Simulation summary

Formula & Symmetry & Case & Method & Remark & Result \\
\hline
Cu$_2$Al$_3$ & P$\bar{3}$m1 & isolated 0.2 nm thick (11$\bar{2}$0) slab, 1 monolayer, 300 K, transport along [1$\bar{1}$00] & RPBE on rescaled r²SCAN geometries & not checked against measurements & ballistic electrical conductance per unit width with a rigid -0.2 eV shift of the Fermi level 3.06 G₀/nm; ballistic electrical conductance per unit width with a rigid -0.1 eV shift of the Fermi level 2.74 G₀/nm; ballistic electrical conductance per unit width with a rigid +0.1 eV shift of the Fermi level 2.22 G₀/nm; ballistic electrical conductance per unit width with a rigid +0.2 eV shift of the Fermi level 1.96 G₀/nm \\
RhSi & Pnma & free-standing 0.46 nm thick (010) film, 3 atomic layers, 300 K, current along [001] & PBEsol on rescaled r²SCAN geometries & not checked against measurements; functionals differ widely on its moments & ballistic conductance per unit width G/W 3.77 G₀/nm; G$_{ballistic}$/A 0.632 ×10¹⁵ S/m²; ballistic conductance per area normalized to the bulk value 2.63; electrical conductivity normalized to the bulk value for the same constant relaxation time 2.53 \\
Ta2N & P-3m1 & free-standing 3.92 nm thick (0001) film, 24 atomic layers, both faces Ta-terminated and cut 1.26 Å above the next N layer, 300 K, current along [11-20] & r2SCAN meta-GGA & not checked against measurements & ballistic conductance per unit width G/W 26.8 G₀/nm; G$_{ballistic}$/A 0.530 ×10¹⁵ S/m²; ballistic conductance per area normalized to the bulk value 0.753; electrical conductivity normalized to the bulk value for the same constant relaxation time 0.588 \\
Ti & P6$_3$/mmc & isolated 0.76 nm thick (10$\bar{1}$0) slab, 6 atomic planes, top and bottom Ti-terminated and truncated 0.85 Å above the next plane, [0001] transport at 300 K & r2SCAN meta-GGA & not checked against measurements; a lower magnetic state may have been missed; the relaxation wasn't fully converged; magnetic here, unlike the bulk, perhaps spuriously; functionals differ widely on its moments & ballistic electrical conductance per unit width with a rigid -0.2 eV shift of the Fermi level 4.45 G₀/nm; ballistic electrical conductance per unit width with a rigid -0.1 eV shift of the Fermi level 4.22 G₀/nm; ballistic electrical conductance per unit width with a rigid +0.1 eV shift of the Fermi level 5.68 G₀/nm; ballistic electrical conductance per unit width with a rigid +0.2 eV shift of the Fermi level 7.10 G₀/nm \\
NbAs & I41md & free-standing 0.68 nm thick (112) film, 6 atomic layers, unlike faces with the top one Nb-terminated, with 3.2 N atoms/nm² adsorbed in an ordered layer on the top face, 300 K, current along [11-1] & RPBE on rescaled r²SCAN geometries & not checked against measurements; functionals differ widely on its moments & ballistic conductance per unit width G/W 2.26 G₀/nm; G$_{ballistic}$/A 0.256 ×10¹⁵ S/m²; ballistic conductance per area normalized to the bulk value 8.04; electrical conductivity normalized to the bulk value for the same constant relaxation time 4.36 \\
Ni & Fm-3m & free-standing 0.69 nm thick (100) film, 4 atomic layers, 300 K, current along [011] & r²SCAN on rescaled PBEsol geometries & not checked against measurements & ballistic electrical conductance per unit width with a rigid -0.2 eV shift of the Fermi level 14.7 G₀/nm; ballistic electrical conductance per unit width with a rigid -0.1 eV shift of the Fermi level 14.7 G₀/nm; ballistic electrical conductance per unit width with a rigid +0.1 eV shift of the Fermi level 14.0 G₀/nm; ballistic electrical conductance per unit width with a rigid +0.2 eV shift of the Fermi level 13.7 G₀/nm \\
Rh & Fm$\bar{3}$m & isolated 3.08 nm thick (111) slab, 14 atomic layers thick, top surface covered by an ordered hydrogen overlayer at 8 atoms nm⁻², T = 300 K, current ∥ [1$\bar{2}$1] & r2SCAN meta-GGA & not checked against measurements; magnetic here, unlike the bulk, perhaps spuriously; functionals differ widely on its moments & ballistic conductance per unit width G/W 67.8 G₀/nm; G$_{ballistic}$/A 1.71 ×10¹⁵ S/m²; ballistic conductance per area normalized to the bulk value 0.741; electrical conductivity normalized to the bulk value for the same constant relaxation time 0.579; majority-spin fraction of the ballistic conductance 50 %; G$_{bal}$/G$_{bal}$,clean along the same crystal direction 0.953 \\
Pt$_2$Si & I4/mmm & isolated 1.83 nm thick (112) slab, at 300 K, for charge transport in the [1$\bar{1}$0] direction in a slab of 9 atomic planes & RPBE on rescaled r²SCAN geometries & not checked against measurements & ballistic electrical conductance per unit width with a rigid -0.2 eV shift of the Fermi level 7.78 G₀/nm; ballistic electrical conductance per unit width with a rigid -0.1 eV shift of the Fermi level 8.39 G₀/nm; ballistic electrical conductance per unit width with a rigid +0.1 eV shift of the Fermi level 9.14 G₀/nm; ballistic electrical conductance per unit width with a rigid +0.2 eV shift of the Fermi level 9.20 G₀/nm \\
MoP & P$\bar{6}$m2 & isolated 0.65 nm thick (11$\bar{2}$0) slab, 4 atomic layers thick, top surface covered by an ordered chlorine overlayer at 5.6 atoms nm⁻², T = 300 K, current ∥ [1$\bar{1}$00] & r2SCAN meta-GGA & not checked against measurements; magnetic here, unlike the bulk, perhaps spuriously; functionals differ widely on its moments; the adsorbed atoms are so close that they probably repel and overlap & ballistic conductance per unit width G/W 1.75 G₀/nm; G$_{ballistic}$/A 0.209 ×10¹⁵ S/m²; ballistic conductance per area normalized to the bulk value 0.353; electrical conductivity normalized to the bulk value for the same constant relaxation time 0.118; majority-spin fraction of the ballistic conductance 47 %; G$_{bal}$/G$_{bal}$,clean along the same crystal direction 0.676 \\
PtAl & P2$_1$3 & isolated 1.22 nm thick (100) slab, thickness: 10 atomic layers, both terminations: Al/Pt, cut 0.92 Å above the next Al/Pt layer, top-face adsorbate: F (ordered, 4.2 atoms/nm²), T: 300 K, current: in-plane <100> axis of higher conductance & PBEsol on rescaled r²SCAN geometries & not checked against measurements & ballistic electrical conductance per unit width with a rigid -0.2 eV shift of the Fermi level 5.56 G₀/nm; ballistic electrical conductance per unit width with a rigid -0.1 eV shift of the Fermi level 3.72 G₀/nm; ballistic electrical conductance per unit width with a rigid +0.1 eV shift of the Fermi level 4.46 G₀/nm; ballistic electrical conductance per unit width with a rigid +0.2 eV shift of the Fermi level 4.50 G₀/nm \\
Cu$_3$Al & Pmmn & isolated 1.34 nm thick (001) slab, 12-layer slab, symmetric Al/Cu termination with the cut plane 0.77 Å above the nearest Cu layer beneath it, a shorter than b, T = 300 K, transport along [100] & PBEsol on rescaled r²SCAN geometries & not checked against measurements & ballistic electrical conductance per unit width with a rigid -0.2 eV shift of the Fermi level 14.4 G₀/nm; ballistic electrical conductance per unit width with a rigid -0.1 eV shift of the Fermi level 14.8 G₀/nm; ballistic electrical conductance per unit width with a rigid +0.1 eV shift of the Fermi level 15.6 G₀/nm; ballistic electrical conductance per unit width with a rigid +0.2 eV shift of the Fermi level 15.3 G₀/nm \\
Al2Sc & Fd-3m & free-standing 0.5 nm thick (100) film, 5 atomic layers, both faces Al-terminated, 300 K, current along the more conductive in-plane <110> axis & RPBE on rescaled r²SCAN geometries & not checked against measurements & ballistic electrical conductance per unit width with a rigid -0.2 eV shift of the Fermi level 3.80 G₀/nm; ballistic electrical conductance per unit width with a rigid -0.1 eV shift of the Fermi level 3.68 G₀/nm; ballistic electrical conductance per unit width with a rigid +0.1 eV shift of the Fermi level 2.85 G₀/nm; ballistic electrical conductance per unit width with a rigid +0.2 eV shift of the Fermi level 2.78 G₀/nm \\
Cu & Fm$\bar{3}$m & isolated 1.14 nm thick (110) slab, 9 atomic layers thick, top surface covered by an ordered fluorine overlayer at 5.5 atoms nm⁻², T = 300 K, current ∥ [001] & r2SCAN meta-GGA & not checked against measurements & ballistic electrical conductance per unit width with a rigid -0.2 eV shift of the Fermi level 10.4 G₀/nm; ballistic electrical conductance per unit width with a rigid -0.1 eV shift of the Fermi level 11.0 G₀/nm; ballistic electrical conductance per unit width with a rigid +0.1 eV shift of the Fermi level 11.3 G₀/nm; ballistic electrical conductance per unit width with a rigid +0.2 eV shift of the Fermi level 11.4 G₀/nm \\
RhAl & Pm$\bar{3}$m & isolated 5.05 nm thick (110) slab, at 300 K, for charge transport in the [001] direction in a slab of 24 atomic planes & RPBE on rescaled r²SCAN geometries & not checked against measurements & ballistic electrical conductance per unit width with a rigid -0.2 eV shift of the Fermi level 27.2 G₀/nm; ballistic electrical conductance per unit width with a rigid -0.1 eV shift of the Fermi level 29.2 G₀/nm; ballistic electrical conductance per unit width with a rigid +0.1 eV shift of the Fermi level 34.9 G₀/nm; ballistic electrical conductance per unit width with a rigid +0.2 eV shift of the Fermi level 42.5 G₀/nm \\
TaN & Fm-3m & free-standing 0.88 nm thick (100) film, 4 atomic layers, 300 K, current along [011] & PBEsol + non-self-consistent spin-orbit coupling on rescaled r²SCAN geometries & not checked against measurements & ballistic conductance per unit width G/W 16.4 G₀/nm; G$_{ballistic}$/A 1.46 ×10¹⁵ S/m²; ballistic conductance per area normalized to the bulk value 0.924; electrical conductivity normalized to the bulk value for the same constant relaxation time 0.838 \\
Nb & Im$\bar{3}$m & isolated 1.17 nm thick (110) slab, 5 atomic layers thick, top surface covered by an ordered oxygen overlayer at 6.4 atoms nm⁻², T = 300 K, current ∥ [1$\bar{1}$$\bar{1}$] & PBEsol on rescaled r²SCAN geometries & not checked against measurements & ballistic electrical conductance per unit width with a rigid -0.2 eV shift of the Fermi level 16.6 G₀/nm; ballistic electrical conductance per unit width with a rigid -0.1 eV shift of the Fermi level 16.6 G₀/nm; ballistic electrical conductance per unit width with a rigid +0.1 eV shift of the Fermi level 15.2 G₀/nm; ballistic electrical conductance per unit width with a rigid +0.2 eV shift of the Fermi level 15.4 G₀/nm \\
Pt & Fm$\bar{3}$m & isolated 1.13 nm thick (111) slab, 5 atomic layers thick, top surface covered by an ordered fluorine overlayer at 7.5 atoms nm⁻², T = 300 K, current ∥ [10$\bar{1}$] & r²SCAN on rescaled PBEsol geometries & not checked against measurements & ballistic conductance per unit width G/W 21.3 G₀/nm; G$_{ballistic}$/A 1.45 ×10¹⁵ S/m²; ballistic conductance per area normalized to the bulk value 0.713; electrical conductivity normalized to the bulk value for the same constant relaxation time 0.456; G$_{bal}$/G$_{bal}$,clean along the same crystal direction 0.777 \\
TaP & I41md & free-standing 0.57 nm thick (001) film, 4 atomic layers, unlike faces with the top one Ta-terminated, with 9 O atoms/nm² adsorbed in an ordered layer on the top face, 300 K, current along the less conductive in-plane <100> axis & PBEsol on rescaled r²SCAN geometries & not checked against measurements & ballistic conductance per unit width G/W 3.02 G₀/nm; G$_{ballistic}$/A 0.413 ×10¹⁵ S/m²; ballistic conductance per area normalized to the bulk value 8.10; electrical conductivity normalized to the bulk value for the same constant relaxation time 6.73 \\
HfSi$_2$ & Cmcm & isolated 1.89 nm thick (110) slab, 32 atomic planes, both surfaces truncated at the Si plane 0.38 Å above the next Si plane, current in the [001] direction at 300 K & PBEsol + non-self-consistent spin-orbit coupling on rescaled r²SCAN geometries & not checked against measurements & ballistic electrical conductance per unit width with a rigid -0.2 eV shift of the Fermi level 6.00 G₀/nm; ballistic electrical conductance per unit width with a rigid -0.1 eV shift of the Fermi level 6.30 G₀/nm; ballistic electrical conductance per unit width with a rigid +0.1 eV shift of the Fermi level 5.88 G₀/nm; ballistic electrical conductance per unit width with a rigid +0.2 eV shift of the Fermi level 6.30 G₀/nm \\
Al$_3$Ir & P6$_3$/mmc & isolated 0.46 nm thick (10$\bar{1}$0) slab, 4-atomic-layer slab, Al termination on both surfaces, 300 K, current ∥ [1$\bar{2}$10] & PBEsol on rescaled r²SCAN geometries & not checked against measurements; partly reconstructed from the ideal cut & ballistic conductance per unit width G/W 3.57 G₀/nm; G$_{ballistic}$/A 0.598 ×10¹⁵ S/m²; ballistic conductance per area normalized to the bulk value 2.23; electrical conductivity normalized to the bulk value for the same constant relaxation time 2.23 \\
OsSi & Pm$\bar{3}$m & isolated 0.62 nm thick (110) slab, at 300 K, for charge transport in the [1$\bar{1}$0] direction in a slab of 3 atomic planes & PBEsol on rescaled r²SCAN geometries & not checked against measurements & ballistic electrical conductance per unit width with a rigid -0.2 eV shift of the Fermi level 6.83 G₀/nm; ballistic electrical conductance per unit width with a rigid -0.1 eV shift of the Fermi level 6.81 G₀/nm; ballistic electrical conductance per unit width with a rigid +0.1 eV shift of the Fermi level 6.35 G₀/nm; ballistic electrical conductance per unit width with a rigid +0.2 eV shift of the Fermi level 6.28 G₀/nm \\
Os$_2$Al$_3$ & I4/mmm & isolated 3.09 nm thick (101) slab, 51 atomic planes, both surfaces truncated at the Al plane 0.59 Å above the next Al plane, current in the [1$\bar{1}$$\bar{1}$] direction at 300 K & PBEsol on rescaled r²SCAN geometries & not checked against measurements; functionals differ widely on its moments & ballistic conductance per unit width G/W 8.58 G₀/nm; G$_{ballistic}$/A 0.215 ×10¹⁵ S/m²; ballistic conductance per area normalized to the bulk value 0.693; electrical conductivity normalized to the bulk value for the same constant relaxation time 0.485 \\
TiSi$_2$ & Cmcm & isolated 4.96 nm thick (010) slab, [001] transport at 300 K, 36 atomic layers, two Si-terminated surfaces with an as-cut outer Si–Ti interlayer distance of 1.99 Å & r2SCAN meta-GGA & not checked against measurements & ballistic electrical conductance per unit width with a rigid -0.2 eV shift of the Fermi level 26.1 G₀/nm; ballistic electrical conductance per unit width with a rigid -0.1 eV shift of the Fermi level 25.9 G₀/nm; ballistic electrical conductance per unit width with a rigid +0.1 eV shift of the Fermi level 25.3 G₀/nm; ballistic electrical conductance per unit width with a rigid +0.2 eV shift of the Fermi level 25.1 G₀/nm \\
Pd2Al3 & P-3m1 & free-standing 1.9 nm thick (10-10) film, 16 atomic layers, both faces Al-terminated, 300 K, current along [1-210] & PBEsol on rescaled r²SCAN geometries & not checked against measurements & ballistic conductance per unit width G/W 11.5 G₀/nm; G$_{ballistic}$/A 0.470 ×10¹⁵ S/m²; ballistic conductance per area normalized to the bulk value 0.843; electrical conductivity normalized to the bulk value for the same constant relaxation time 0.726 \\